{"formula": "4H-SnS₂", "sg": "P6₃mc, no. 186", "case": "2D form, 4 ML", "xc": "PET-OMAD-S+D3(BJ) (machine-learned potential)", "cleaving energy [J m⁻²]": 0.53}